DFT results

At the RPBE//rev-vdW-DF2 level, the Langmuir–Hinshelwood step between Rh(hfac)* and O* forming Rh* and CF₃C(O)₂CHC(CF₃)O* on Rh(100) (hfac: hexafluoroacetylacetonate) (remark: this method puts whole depositions too far uphill; a bond is so stretched that an adsorbate may be little more than its pieces) shows a reaction energy (each species adsorbed separately) of 0.52 eV.
At the HSE06-D3(BJ)//r²SCAN+rVV10 level, the reaction (O)2ZrCl2* + H2O → (O)2ZrCl(OH)* + HCl (co-reactant's ligand exchange; following O-H* + ZrCl4 → O-ZrCl3* + HCl and then O-H* + O-ZrCl3* → (O)2ZrCl2* + HCl; the grafted Zr is bonded to two O and one OH of the surface) on amorphous SiO2 with 4.1 OH per nm² (1.45 nm² cell) (remark: not checked against measurements; one patch of a glass that a learned potential made) shows a reaction energy (from the separated reactants to the separated products) of 0.41 eV, a reaction energy (from the separated reactants to the separated products, at the best site found) of 0.31 eV, a reaction energy (from the separated reactants to the adsorbed products, before desorption) of -0.09 eV and a desorption energy of the gaseous product of 0.50 eV.
At the HSE06-D3(BJ)//r²SCAN+rVV10 level, the reaction O-H* + O-TiCl3* → (O)2TiCl2* + HCl (later ligand exchange; following O-H* + TiCl4 → O-TiCl3* + HCl; the grafted Ti is bonded to two O and one OH of the surface) on hydroxylated monoclinic HfO2(001), with 7.6 bridging OH per nm² (1.06 nm² cell) (remark: not checked against measurements) shows a reaction energy (to the separated products) of 2.15 eV and a reaction energy (to the separated products, at the best site found) of 0.87 eV.
At the rev-vdW-DF2 level, the reaction HI* → H* + I* on Al/Cu-terminated θ-CuAl2(101) (remark: not checked against measurements) shows a reaction energy (each species adsorbed separately) of -1.68 eV.
At the optB88-vdW//rev-vdW-DF2 level, the reaction CH3OH* → CH3* + OH* on Ru(10-15) precovered with 8.9 O per nm² (1.35 nm² cell) (remark: not checked against measurements; the layer rearranges into a higher form than its reference, and a lower one may exist; the search may have missed a lower arrangement of the layer) shows a reaction energy (each species adsorbed separately) of 0.12 eV.
At the rev-vdW-DF2 level, the reaction Al(C2H5)2(acac)* → Al(C2H5)2* + acac* on Al/Ru-terminated RuAl(110) (acac: acetylacetonate) (remark: this method puts whole depositions too far uphill) shows a reaction energy (each species adsorbed separately) of 0.59 eV.
According to r²SCAN on r²SCAN+rVV10 geometries, the reaction Si-N + CH3OH → Si-OCH3 + H-N of one molecule with one Si-N bond in amorphous SiOCN with 11% H (modelled as Si40O40N18C10H14) (at one 1.72 Å bond picked for a low transition state, with the attacked Si bonded to 1 O and 3 N, and the leaving N to 1 H and 2 Si at angles of 116° and 116° to the bond) (remark: the same calculation in r2SCAN+rVV10 missed its lab check on reaction energies; the glass is a bond-switching model; the attacked bond doesn't fully break) has a reaction energy (from the free gas and the empty glass, negative if favourable) of -0.32 eV.
According to RPBE//rev-vdW-DF2, cyclo[CCHCHCHCH](ads) → CHCHCHCHC(ads) on the Si-terminated (110) surface of Mo₅Si₃ (remark: not checked against measurements) has a reaction energy (each species adsorbed separately) of 0.14 eV.
According to optB88-vdW//rev-vdW-DF2, the reaction Al(C2H5)2I* → Al(C2H5)I* + C2H5* on Al/Cu-terminated η2-CuAl(001) (axes b < c < a) (remark: this method puts whole depositions too far uphill) has a reaction energy (each species adsorbed separately) of -0.21 eV.
At the rev-vdW-DF2 level, CHNH* → CH* + NH* on Al-terminated NiAl(100) (remark: not checked against measurements) shows a reaction energy (each species adsorbed separately) of -0.12 eV.
According to r²SCAN+rVV10, the reaction Ge-O + NH3 → Ge-NH2 + H-O of one molecule with one Ge-O bond in amorphous GeO2 (at one 1.76 Å bond picked as typical, with the attacked Ge bonded to O at 1.76, O at 1.76, O at 1.76 and O at 1.77 Å, and the leaving O to 2 Ge at an angle of 126° to the bond) (remark: this method missed its lab check on reaction energies; a learned potential made the glass; other bonds change too; includes a lasting rearrangement of the glass) has a reaction energy (from the free gas and the empty glass, negative if favourable) of -0.16 eV.
At the r²SCAN+rVV10 level, the etch step XeF2(g) → F (on 1 Si) + XeF (on 1 Si) (XeF2 breaking its Xe-F bond) on bare Si(111), with adatoms and rest atoms (2×2) (1.54 nm² cell) (remark: not checked against measurements) shows a reaction energy (from the separated reactants to the product) of -4.20 eV.